DFT results

wurtzite Si$_{0.5}$Ge$_{0.5}$ (space group P6$_3$mc) | PBEsol | ΔE relative to R$\bar{3}$m 19.34 meV/atom
SrC$_2$N$_2$Te$_2$ (space group C2/c) | r2SCAN | mean atomic volume 24 Å³ per atom